ScHf5C6 [C2/m], (010) surface, 14.7 Å film by PET-OMat-S (machine-learned potential) => surface energy γ 3.26 J/m²
CoSn2 [I4/mcm, No. 140], (100) slab, thickness t = 6.3 Å by GGA-PBEsol => surface energy γ 0.88 J/m²
Co4Ge6Sr [I-42m, No. 121], (001) slab, thickness t = 8.5 Å by HSE (remark: doubtful: it includes the strain energy of another functional's geometry) => surface energy γ 1.29 J/m²
AgBi2FO3 [P2_1/m, No. 11], (010) slab, thickness t = 3.5 Å by GGA-PBEsol => surface energy γ 0.33 J/m²
As3TaW [C2/m, No. 12], (001) slab, thickness t = 8.0 Å by HSE (remark: doubtful: it includes the strain energy of another functional's geometry) => surface energy γ 1.29 J/m²
W2B3 [Imm2], (100) surface, 7.6 Å film by PET-OMAD-S (machine-learned potential) => surface energy γ 3.52 J/m²
Al3CoCu2 [P3m1, No. 156], (11-20) slab, thickness t = 5.4 Å by vdW-DF-cx (remark: doubtful: it includes the strain energy of another functional's geometry) => surface energy γ 1.87 J/m²
Na3Sr2CaSb2Bi [Amm2], (010) surface, 20.9 Å film by HSE (remark: doubtful: it includes the strain energy of another functional's geometry) => surface energy γ 0.64 J/m²
PdPtSi2 [Pmc2_1, No. 26], (010) slab, thickness t = 12.0 Å by r²SCAN => surface energy γ 2.10 J/m²
NiZr3 [Cmcm, No. 63], (100) slab, thickness t = 8.0 Å by HSE (remark: doubtful: it includes the strain energy of another functional's geometry) => surface energy γ 1.82 J/m²
hcp Ba, (0001) slab, thickness t = 3.6 Å by r2SCAN+D3(BJ) => surface energy γ 0.40 J/m²
AlSb2Ti8 [C2/m, No. 12], (001) slab, thickness t = 12.7 Å by PET-MAD-S 1.6 (machine-learned potential) => surface energy γ 1.50 J/m²
TiTa4Mn5 [P4/mmm], (110) surface, 4.3 Å film by PET-OMat-S (machine-learned potential) => surface energy γ 2.51 J/m²
CrSbS3 [Pnma], (001) surface, 18.8 Å film by HSE => surface energy γ 0.10 J/m²
Ru3V [P6_3/mmc, No. 194], (10-10) slab, thickness t = 14.0 Å by r2SCAN+SOC => surface energy γ 2.54 J/m²
Mo2NiRu3 [P-6m2, No. 187], (11-20) slab, thickness t = 8.2 Å by r²SCAN (remark: doubtful) => surface energy γ 2.62 J/m²
CuGd2O4 [I4/mmm, No. 139], (100) slab, thickness t = 3.9 Å by GGA-PBEsol => surface energy γ 1.18 J/m²
AsFrZn [P-6m2, No. 187], (11-20) slab, thickness t = 4.2 Å by HSE => surface energy γ 0.23 J/m²
ordered GaP0.5Sb0.5 [P3m1, No. 156], (11-20) slab, thickness t = 8.1 Å by PET-OMat-S (machine-learned potential) => surface energy γ 0.35 J/m²
Mo4PtTa5 [P4/mmm, No. 123], (101) slab, thickness t = 6.3 Å by GGA-PBEsol => surface energy γ 3.33 J/m²
Al2WZn [I-4m2, No. 119], (100) slab, thickness t = 7.4 Å by r2SCAN+D3(BJ) => surface energy γ 2.76 J/m²
ordered GaP0.6As0.4 [Imm2, No. 44], (100) slab, thickness t = 3.9 Å by r²SCAN => surface energy γ 0.65 J/m²
Ir2Sc3Sn [P4/mmm, No. 123], (110) slab, thickness t = 8.8 Å by r2SCAN+D3(BJ)-ATM => surface energy γ 1.65 J/m²
B4 MgS, (11-20) slab, thickness t = 10.1 Å by PET-OMAD-S (machine-learned potential) => surface energy γ 0.58 J/m²